Q: What does r²SCAN give for C$_{3}$N$_{3}$Ta$_{5}$ (space group C2/m)?
A: The volume is 11.5 Å³ per atom.

Q: What does r2SCAN+rVV10 give for SbTe$_{2}$Tl (space group R$\bar{3}$m)?
A: The calculated least direct gap is 0.21 eV.

Q: What does r2SCAN+U give for Li$_{4}$Mn$_{7}$O$_{16}$ (space group R$\bar{3}$m) (remark: the magnetic order is undecided)?
A: The net magnetic moment is 0.11 μB per atom.

Q: What does r²SCAN give for Ba$_{4}$SrH$_{4}$(CN$_{2}$)$_{3}$ (space group R$\bar{3}$m)?
A: The density is 3.54 g/cm³, the energy above competing phases is 33 meV/atom and the cohesive energy is 4.75 eV/atom.